First-principles data

Crystal & Space group & Case & Method & Remark & Result \\
\hline
uncovered MgO(100) & - & band of the rock of CH3 bonded to Mg and Si (mixed with the rock of CH3 bonded to Si; the lower in wavenumber of 2 such; 2 modes per cell) at the reacting site after the step SiMe3(NMe2) → SiMe3* + NMe2*, A$_{cell}$ = 1.4 nm² & HSE06-D3(BJ) & not checked against measurements; the product may have lower forms & infrared intensity (per cell, field normal to the surface) 0.5 km/mol \\
Cu(hfac)(cod) adsorbed on Al-terminated θ-CuAl2(001) precovered with 21.9 Cu per nm² & - & 1.83 nm² cell, cod: 1,5-cyclooctadiene, hfac: hexafluoroacetylacetonate & optB88-vdW//rev-vdW-DF2 & the same calculation in rev-vdW-DF2 missed its lab check on clean surfaces; the surface itself rearranges; the layer rearranges into a lower form than its reference; an adsorbed state may be short-lived; it may split as it lands; a bond is so stretched that an adsorbate may be little more than its pieces; the layer is metastable; the clean surface was searched harder than the layer & change in adsorption energy from the clean surface (positive if weaker) 1.08 eV \\
gas-phase insertion ScCp2Cl + SiCl2 → Sc(SiCl3)Cp2 & - & - & collision-limit rate theory on PW6B95-D3(BJ)//ωB97X-D3(BJ) & the same calculation in ωB97M-V missed its lab check on rates; no saddle was found, and the real rate may be far lower; may be far slower at low pressure; the bond is only partly broken in the product & log10 of an upper bound on the rate constant in cm³ molecule⁻¹ s⁻¹ (100 °C, high-pressure limit) -9.6; log10 of an upper bound on the rate constant in cm³ molecule⁻¹ s⁻¹ (200 °C, high-pressure limit) -9.5; log10 of an upper bound on the rate constant in cm³ molecule⁻¹ s⁻¹ (300 °C, high-pressure limit) -9.5; log10 of an upper bound on the rate constant in cm³ molecule⁻¹ s⁻¹ (400 °C, high-pressure limit) -9.4 \\
β-gallia & - & $\mathrm{Li_{i}}$-$\mathrm{Zn_{Ga}}$ associate, charge +1, spin 1/2, on the Ga site with 4 O at a mean 1.84 Å, about C1 symmetry, nucleus: Ga with 6 O at 1.92 to 2.08 Å, 2.01 Å from the atom with the most spin & PBEsol on HSE06 geometries & - & quadrupole coupling eQVzz/h of ⁶⁹Ga 11.3 MHz; net spin on the atom (in its Voronoi cell) -0.004 electrons \\
rhombohedral perovskite lanthanum aluminum oxide & - & $\mathrm{Si_{Al}}$ defect, S$_{6}$ geometry, q = +1 & HSE06 at r2SCAN's lattice & - & mean distance from Si to 6 O neighbours (for the defect's Si) 1.812 Å \\
Co & P63/mmc & randomly placed interstitial O atoms, 3.1 per 100 lattice sites, begun with parallel moments, atoms at rest, averaged over directions, two spin channels in parallel & r2SCAN + Kubo-Greenwood on PBEsol geometries & not checked against measurements; spin mixing could raise it; functionals differ widely on it; this functional tends to overestimate metals' moments & residual resistivity 28.7 μΩ cm; residual resistivity per defect concentration 9.2 μΩ cm per % of sites \\
gaseous Si(SiH3)F2 & - & name: difluoro(silyl)silicon & binary-encounter-Bethe (BEB) theory on G0W0 levels//ωB97X-D3(BJ) & not checked against measurements & total electron-impact ionization cross section at 10 eV 0.124 Å²; total electron-impact ionization cross section at 12 eV 0.333 Å²; total electron-impact ionization cross section at 15 eV 1.12 Å²; total electron-impact ionization cross section at 20 eV 3.09 Å²; total electron-impact ionization cross section at 30 eV 6.23 Å²; total electron-impact ionization cross section at 50 eV 8.71 Å² \\
Al$_{3}$GaP$_{4}$ & No. 215 & $\mathrm{Mo_{i}}$ defect, ordered alloy, at the chemical-potential limit that minimizes the defect formation energy, μ_Mo = -0.47 eV referenced to the element & r2SCAN with HSE06 band edges & a lower state may be missing; not checked against measurements & formation energy with Fermi level at valence band top (charge +2) 1.72 eV; formation energy with Fermi level at valence band top (charge +1) 2.31 eV; formation energy with Fermi level at valence band top (charge 0) 3.46 eV; formation energy with Fermi level in mid gap 3.46 eV \\
gaseous InH(NH3) & - & name: amminehydridoindium & binary-encounter-Bethe (BEB) theory on G0W0 levels//ωB97X-D3(BJ) & not checked against measurements & total electron-impact ionization cross section at 50 eV 8.94 Å²; total electron-impact ionization cross section at 70 eV 9.13 Å²; total electron-impact ionization cross section at 100 eV 8.73 Å²; total electron-impact ionization cross section at 200 eV 6.95 Å²; total electron-impact ionization cross section at 500 eV 4.19 Å²; total electron-impact ionization cross section at 1000 eV 2.58 Å² \\
the gas-phase dissociation PH2(NiPr2) → PH2 + NiPr2 & - & - & ωB97M-V//ωB97X-D3(BJ) & not checked against measurements & bond dissociation energy at 0 K 2.77 eV \\
α-Al2O3 & R-3c & C on O's site next to Y on Al's site, charge -1, spin 1/2, about C1 symmetry, nucleus: Al with 5 O at 1.88 to 2.09 Å and 1 C at 1.96 Å, 1.96 Å from the atom with the most spin & DD-PBE0 on HSE06 geometries & the isotropic part lacks core polarization & isotropic ²⁷Al hyperfine coupling a -22.5 MHz; axial ²⁷Al hyperfine coupling b (A∥ = a + 2b) 2.29 MHz \\
Ti-doped rock-salt MgO with 2 Mg vacancies (2 Ti for Mg in 16 formula units) & - & minimum-energy configuration among those sampled, fully optimized, C2/m symmetry, a ≤ b ≤ c in pseudocubic notation & LDA & the same calculation in r2SCAN+rVV10 missed its lab check & soft-mode frequency along a 223 cm-1; soft-mode frequency along b 255 cm-1; soft-mode frequency along c 223 cm-1; soft-mode share of the ionic permittivity along a 0.30; soft-mode share of the ionic permittivity along b 0.36; soft-mode share of the ionic permittivity along c 0.11 \\
B3-type BeO with Zn at 25% cation-site occupancy & - & fully relaxed Be$_{36}$Zn$_{12}$O$_{48}$ supercell, one special quasi-random structure & HSE06 on r2SCAN+rVV10 geometries & this method missed its lab check & calculated band gap (counting any defect levels) 5.74 eV \\
amorphous SiO2 with 4.1 OH per nm² & - & reaction O-H* + O-Cu(acac)* → (O)2Cu* + Hacac (later ligand exchange; following O-H* + Cu(acac)2 → O-Cu(acac)* + Hacac; the grafted Cu is bonded to one O and one OH of the surface), 1.45 nm² cell & transition-state theory on rev-vdW-DF2//r2SCAN+rVV10 & r2SCAN+rVV10 missed its lab check on barriers; may be largely strain; one patch of a glass that a learned potential made; the products lie above the transition state & log10 of the rate constant of crossing the barrier in s⁻¹ (100 °C) 2.7; log10 of the rate constant of crossing the barrier in s⁻¹ (200 °C) 4.7; log10 of the rate constant of crossing the barrier in s⁻¹ (300 °C) 5.9; log10 of the rate constant of crossing the barrier in s⁻¹ (400 °C) 6.8 \\
amorphous HfO2 with 6.7 F per nm² & - & Ga atom (bonded to 3 C, and to O of the surface) of intact adsorbed GaMe3, coverage 0.84 per nm² & HSE06 ΔSCF on r2SCAN+rVV10 geometries & its lab check passed, but had no case like this; one small patch, and a learned potential made the glass; the surface is metastable, as it has a lower form; its calibration, in a metal, may not carry over & core-level Ga 2p3/2 binding energy (from the vacuum level of the adsorbate-free surface, calibrated to one measured line) 1122.40 eV \\
reaction Hf(NH2)CpCl2* → HfCpCl2* + NH2* on Hf/N-terminated HfN(100) & - & - & rev-vdW-DF2 & this method puts whole depositions too far uphill & reaction energy (each species adsorbed separately) 0.68 eV \\